First-principles data

* Cl substituting for Si at the coincidence interface of Pnma NiSi(010) with Ta-terminated WC-type TaN(0001), one solute atom per 1.42 nm², matched at 5:19 surface cells, rotated by 7.4°, TaN strained by 3.5% and -3%: PBEsol (remark: the same calculation in r2SCAN missed its lab check; an idealized interface, with no sites tried inside the TaN; the conductor would break within itself first) Δ(2γ_int) per solute atom in the Rice-Wang model, solute on the NiSi fracture surface (negative = embrittling) -2.57 eV
* molybdenum (space group Im-3m, no. 229), periodically ordered alloy containing 1 Bi_Mo per 16 Mo lattice sites, Mo15Bi cell in Pm-3m, no net charge, uniaxial-stress tension in [100], other stress components zero: r2SCAN energy relative to the unstrained structure at 1% tensile strain 1.5 meV atom⁻¹, energy relative to the unstrained structure at 2.5% tensile strain 9.0 meV atom⁻¹, energy relative to the unstrained structure at 5% tensile strain 34.1 meV atom⁻¹, energy relative to the unstrained structure at 7.5% tensile strain 71.5 meV atom⁻¹, energy relative to the unstrained structure at 10% tensile strain 117.7 meV atom⁻¹, energy relative to the unstrained structure at 12.5% tensile strain 168.3 meV atom⁻¹
* reaction Al(N(CH3)3)* → Al* + N(CH3)3* on Al/Ru-terminated RuAl(110): harmonic transition-state theory on r2SCAN+rVV10//rev-vdW-DF2 (remark: the same calculation in rev-vdW-DF2 missed its lab check on barriers; the slab's lower magnetic state isn't used) log10(k_1/s⁻¹), forward step, T = 200 °C 4.3, log10(k_1/s⁻¹), forward step, T = 300 °C 5.9, log10(k_1/s⁻¹), forward step, T = 400 °C 6.9, log10 of the reverse rate coefficient in s⁻¹ per surface site at 300 °C, for unit coverages of the reacting species 8.3
* silylated a-SiO2 (OSiMe3: 2.1 nm⁻², OH: 2.1 nm⁻²), etch step (*O)3Si(OH) + HF(g) + H2O(g) → (*O)3SiF + H2O(g) + H2O(g) (HF replacing OH, with H2O as the proton's relay), at the Si atom initially coordinated to four O atoms at 1.60, 1.61, 1.62 and 1.65 Å, breaking the 1.62 Å bond, 1.45 nm² supercell: r2SCAN+rVV10 (remark: one patch of a glass that a learned potential made; one site of one small amorphous model) shift in the out-of-plane dipole per cell relative to the pre-step surface (positive toward vacuum, after reaction and loss of any volatile product) 0.16 e Å
* otherwise H-covered Si(001)-2×1, reaction In(CH3)3(g) → In(CH3)2* + CH3* (dissociative adsorption) at neighbouring atoms of two dimers in one row (bare Si and bare Si), 2.36 nm² cell: HSE06-D3(BJ)//r2SCAN+rVV10 (remark: not checked against measurements) reaction energy ΔE, separated reactants → product -3.43 eV
* baddeleyite (zirconium dioxide), Cl substituting for O next to Si substituting for Zr, defect charge -1, O site with CN = 3, host d(O–Zr) = 2.05–2.16 Å: r2SCAN Bader partial charge q on one oxygen atom lying 1.9 Å from the defect center -1.48 e, Bader partial charge q on one oxygen atom lying 2.4 Å from the defect center -1.52 e, Bader partial charge q on one oxygen atom lying 2.5 Å from the defect center -1.30 e, Bader partial charge q on one zirconium atom lying 2.8 Å from the defect center 2.54 e, Bader charge of one O atom 3.0 Å from the defect center (lower value of the 2 types at that distance) -1.30 e, Bader charge of one O atom 3.0 Å from the defect center (higher value of the 2 types at that distance) -1.24 e
* paraguanajuatite (bismuth(III) selenide), interstitial Zn atom: HSE06 closest zinc–selenium distance, charge state +2 2.37 Å
* cubic yttria (space group Ia-3, no. 206), Ge substituting for Y next to Ge substituting for Y, charge -1, spin 1/2, on the Y site with 6 O at a mean 2.28 Å and the Y site with 6 O at a mean 2.28 Å, about C1 symmetry, nucleus: O with 3 Y at 2.17 to 2.21 Å, 2.75 Å from the atom with the most spin: PBEsol on HSE06 geometries (remark: this charge is never the stable one) isotropic ¹⁷O HFCC -13.8 MHz, ¹⁷O anisotropic HFCC A_aniso (A∥ = A_iso + 2A_aniso) -4.69 MHz, quadrupolar coupling constant χ of oxygen-17 0.91 MHz, Voronoi atomic spin population ρ 0.036 electrons
* beta-gallium(III) oxide, Fe substituting for Ga next to In substituting for Ga, charge +1, spin 2, on the Ga site with 6 O at a mean 2.00 Å and the Ga site with 6 O at a mean 2.00 Å, about C1 symmetry, nucleus: O with 3 Ga at 1.86 to 2.07 Å and 1 Fe at 2.10 Å, 2.1 Å from the atom with the most spin: HSE06 (remark: the ground state is unsure) net p-electron spin within the atom's projector augmented-wave sphere 0.082 electrons
* gaseous Ni(dmap), name: (1-dimethylamino-2-propoxo)nickel: binary-encounter-Bethe (BEB) theory on Hartree-Fock orbitals with an ωB97M-V threshold (remark: not checked against measurements; Hartree-Fock's electronic state differs from DFT's, so it's rougher) total electron-impact ionization cross section at 8 eV 0.679 Å², total electron-impact ionization cross section at 10 eV 1.60 Å², total electron-impact ionization cross section at 12 eV 2.42 Å², total electron-impact ionization cross section at 15 eV 3.90 Å², total electron-impact ionization cross section at 20 eV 7.39 Å², total electron-impact ionization cross section at 30 eV 12.9 Å²
* wurtzite AlN with 12.5% Ga and 12.5% Gd on the cation sublattice, no applied stress, one quasirandom Al36Ga6Gd6N48 supercell, single-domain homogeneous reversal by way of the h-BN-type structure: LDA (remark: not checked against measurements) ferroelectric switching barrier 226.5 meV per formula unit, end-point energy difference of the switching path (final minus initial) at fixed dopant arrangement -1.1 meV per formula unit
* NH3-induced splitting of Ti(OH)3-OTi(OH)3 (TiO2 model cluster) at its Ti–O bond under aqueous conditions, 3 additional explicit waters, etchant concentration 1 mol/L, via initial coordination of the entering group to the metal: LC-ωPBE-D3(BJ)/SMD//B3LYP-D4 (remark: this method missed its lab check; the change with temperature is unreliable; B3LYP-D4 and ωB97M-V disagree, so the saddle may be misplaced; the metal has fewer neighbors than in many solids, so may react far more easily than its film; the metal may hold too few waters; ωB97M-V's barriers on metals are below measured ones; forms with a further bridge, which can be much lower, were left out) log10 of the per-bond transition state theory rate in s⁻¹ at 80 °C in 1 M etchant 5.6
* the reaction Ni(dmap)2* → Ni(CH3N(CH3)CH2C(CH3)O)(dmap)* + H* on Al/Ni-terminated NiAl(110) precovered with 7.3 CH3 per nm², 1.64 nm² cell, dmap: 1-dimethylamino-2-propoxide: r2SCAN+rVV10//rev-vdW-DF2 (remark: the same calculation in rev-vdW-DF2 missed its lab check on clean surfaces' barriers) activation energy from the adsorbed reactant 1.23 eV, TS energy vs. gas-phase reactant 0.39 eV
* amorphous In-Ga-Zn-O (In:Ga:Zn = 3:1:1), O atom (bonded to 2 In and 1 Ga at 1.81 to 2.10 Å), quenched structure 8, no defects: r2SCAN with semicore states (remark: such values missed their lab check; a learned potential made the glass) ¹⁷O quadrupolar coupling constant C_Q 6.14 MHz
* pentatitanium trisilicide (space group P6_3/mcm, no. 193), interstitial H (H_i) diffusion, top of the minimum-energy path for diffusion along [001], 3 Ti in the first coordination shell of H: r2SCAN (remark: rough, from a coarse k-mesh) relaxation volume 2.1 Å3
* rutile stannic oxide (space group P4_2/mnm, no. 136), N substituting for O next to N substituting for O, charge +2, spin 1, about C1 symmetry, nucleus: N with 1 N at 1.28 Å and 2 Sn at 2.12 to 2.34 Å, part of the defect and with the most spin: r2SCAN on HSE06 geometries Voronoi atomic spin population ρ 0.866 electrons